First-principles data

Mo2O3 in R-3c
functional: r2SCAN+U
rms displacement along one axis at 0 K (Mo): 0.032 Å
rms displacement along one axis at 0 K (O): 0.052 Å

K2WBr6 in I4/m
functional: r2SCAN+U+rVV10
rms displacement along one axis at 0 K (K): 0.076 Å
rms displacement along one axis at 0 K (W): 0.037 Å
rms displacement along one axis at 0 K (Br): 0.054 Å

orthorhombic CsYZnSe₃ in Cmcm, orthorhombic
functional: r2SCAN+rVV10
rms displacement along one axis at 0 K (Cs): 0.049 Å
rms displacement along one axis at 0 K (Y): 0.042 Å
rms displacement along one axis at 0 K (Zn): 0.049 Å
rms displacement along one axis at 0 K (Se): 0.044 Å

SrMgNiH4 in P213
functional: DFT (r2SCAN)
rms displacement along one axis at 0 K (Sr): 0.046 Å
rms displacement along one axis at 0 K (Mg): 0.057 Å
rms displacement along one axis at 0 K (Ni): 0.045 Å
rms displacement along one axis at 0 K (H): 0.149 Å

hexagonal Y₃MnGaS₇ in P6₃, hexagonal
functional: DFT (r2SCAN)
rms displacement along one axis at 0 K (Y): 0.042 Å
rms displacement along one axis at 0 K (Mn): 0.049 Å
rms displacement along one axis at 0 K (Ga): 0.042 Å
rms displacement along one axis at 0 K (S): 0.051 Å

tetragonal Th₃Ge₂ in P4/mbm, tetragonal
functional: DFT (r2SCAN)
rms displacement along one axis at 0 K (Th): 0.031 Å
rms displacement along one axis at 0 K (Ge): 0.041 Å

hexagonal Mn₄SiO₇ in P6₃, hexagonal
functional: r2SCAN+U
rms displacement along one axis at 0 K (Mn): 0.042 Å
rms displacement along one axis at 0 K (Si): 0.042 Å
rms displacement along one axis at 0 K (O): 0.056 Å

monoclinic PrSc₃(BO₃)₄
functional: DFT (r2SCAN)
rms displacement along one axis at 0 K (Pr): 0.036 Å
rms displacement along one axis at 0 K (Sc): 0.041 Å
rms displacement along one axis at 0 K (B): 0.052 Å
rms displacement along one axis at 0 K (O): 0.058 Å

BaIn2O4 in Pnma
functional: DFT (r2SCAN)
rms displacement along one axis at 0 K (Ba): 0.034 Å
rms displacement along one axis at 0 K (In): 0.033 Å
rms displacement along one axis at 0 K (O): 0.056 Å

rutile SnO2 in P42/mnm
functional: DFT (r2SCAN)
rms displacement along one axis at 0 K (Sn): 0.029 Å
rms displacement along one axis at 0 K (O): 0.053 Å

monoclinic Sb₄Se₃S₃ in P2₁/m, monoclinic
functional: r2SCAN+rVV10
rms displacement along one axis at 0 K (Sb): 0.044 Å
rms displacement along one axis at 0 K (Se): 0.046 Å
rms displacement along one axis at 0 K (S): 0.057 Å

tetragonal YBi₂O₄Br in P4/mmm, tetragonal
functional: DFT (r2SCAN)
rms displacement along one axis at 0 K (Y): 0.036 Å
rms displacement along one axis at 0 K (Bi): 0.030 Å
rms displacement along one axis at 0 K (O): 0.056 Å
rms displacement along one axis at 0 K (Br): 0.051 Å